First-principles data

[B3PW91] Al₂B₄N₅Sb (R3, No. 146): computed E_gap = 3.97 eV
[TPSS] TlHBr₂ (I4/mcm, No. 140): computed E_gap = 2.66 eV
[AM05] SrPd₃Au₂ (Cmmm, No. 65): computed E_gap = 0.00 eV
[HSE06] In₆AlP₄As₃ (R3m, No. 160): computed E_gap = 1.11 eV
[mBJ] PbSnS₂ (R3̄m, No. 166), +1% biaxial strain in the (0001) plane: computed E_gap = 0.42 eV [measured: unstrained PbSnS2 (Pnma): optical gap = 1.05 eV]
[GW (G₀W₀@r²SCAN)] BaZrF₆ (Fm3̄m, No. 225): computed E_gap = 10.68 eV
[HSE06] InAlPAs (P3m1, No. 156), -3% uniaxial strain along [1-100]: computed E_gap = 1.86 eV
[GW (G₀W₀@HSE06)] rhombohedral Al₄C₃, +3% uniaxial strain along [11-20], other dimensions held: computed E_gap = 1.95 eV [measured: unstrained Al4C3 (R-3m): band gap = 3.0 eV (approximate value)]
[r2SCAN] Zr₂HfGeO₈ (I4̄, No. 82): computed E_gap = 4.74 eV
[rev-vdW-DF2] CaIr₂Al₃ (P4/mmm, No. 123): computed E_gap = 0.00 eV
[HSE12s] ordered Na₀.₄K₀.₆Br (C2/m, No. 12): computed E_gap = 5.49 eV
[evGW@r²SCAN] Si2S3O (C2): computed E_gap = 5.85 eV
[HSE06] CrB-type YSi (Cmcm), -0.8% uniaxial strain along [100]: computed E_gap = 0.00 eV [measured: unstrained YSi (Cmcm): band gap = 0 eV (metallic, no gap)]
[r²SCAN+rVV10] Y₃NiCu₂Al₃ (P6̄2m, No. 189): computed E_gap = 0.00 eV
[HSE06] CaCu₂SiTe₄ (I4̄2m, No. 121): computed E_gap = 1.77 eV
[r²SCANh] ZnIn₂TiO₆ (R3, No. 146): computed E_gap = 3.79 eV
[DD-r²SCANH+SOC] Sr₂GaTaO₆ (C2/m, No. 12): computed E_gap = 6.68 eV
[PBEsol0] Ba₂LaSbO₆ (R3̄, No. 148): computed E_gap = 6.53 eV
[HSE06] NbRu₂Pt (P4/mmm, No. 123): computed E_gap = 0.00 eV
[HSE06] Y3AlN4 (R3m), on the lattice of In3AlN4: computed E_gap = 2.92 eV
[PBE0+SOC] Ca3SnF2 (Cmcm), +0.8% biaxial strain in the (001) plane: computed E_gap = 2.07 eV
[HSEsol+SOC] Nb₅Mo₃ (P4/mmm, No. 123): computed E_gap = 0.00 eV
[HSE06] Hf₂SiO (P6₃/mmc, No. 194), +1.5% biaxial strain in the (0001) plane, other dimensions held: computed E_gap = 0.00 eV
[HSE06] AlBN₂ (Pmn2₁, No. 31), -0.5% biaxial strain in the (001) plane: computed E_gap = 5.74 eV